Simulation summary

[hybrid DFT (HSE06)] Ba3Au2Zn2P4 in P-3m1, #164, Ag atom occupying a Zn lattice site (Ag(Zn)), 1 in 8: substitution energy = 0.5 eV
[SevenNet-l3i5 (machine-learned potential)] MgY2Rh4P3 in C222, #21, Sb atom occupying a P lattice site (Sb(P)) (8-fold site), 1 in 9: substitution energy = 0.2 eV
[DFT (PBEsol)] CsCl-type ruthenium monosilicide in Pm-3m, #221, In atom occupying a Ru lattice site (In(Ru)), 1 in 16 (remark: doubtful: two programs disagree under PBEsol): substitution energy = 5.2 eV
[DFT (r2SCAN)] Zr3Co2Ga4 in P-6, Mn substituting for Co (next to 3 Ga and 6 Zr), 1 in 6: substitution energy = 1.0 eV
[DFT (r2SCAN)] InNbO4 in P2/c, Ir substituting for Nb, 1 in 4: substitution energy = 8.3 eV
[DFT (r2SCAN)] L12 trinickel silicide, Rh atom occupying a Ni lattice site (Rh(Ni)), 1 in 24: substitution energy = 0.2 eV
[hybrid DFT (HSE06)] tantalum phosphide in I4_1md, #109, N atom occupying a P lattice site (N(P)), 1 in 18 (remark: doubtful: it includes the strain energy of another functional's geometry): substitution energy = 1.6 eV
[DFT (r2SCAN)] Ti3Sn in Pm-3m, #221, Hf atom occupying a Sn lattice site (Hf(Sn)), 1 in 8: substitution energy = 1.5 eV
[MACE-MPA-0 (machine-learned potential)] LiCa3SbO6 in R-3c, #167, Ge atom occupying a Sb lattice site (Ge(Sb)), 1 in 4: substitution energy = -0.1 eV
[PET-OMat-S (machine-learned potential)] Zr6MoAg in C2/m, Re substituting for Mo, 1 in 4: substitution energy = -0.5 eV
[hybrid DFT (HSE06)] Zr4WZn3 in P4/mmm, #123, Ni atom occupying a Zn lattice site (Ni(Zn)) (next to 1 W, 5 Zn and 8 Zr), 1 in 12: substitution energy = 0.4 eV
[PET-OMat-S+D3(BJ) (machine-learned potential)] SrBeSbH in P3m1, #156, Sn atom occupying a Sb lattice site (Sn(Sb)), 1 in 9: substitution energy = 1.2 eV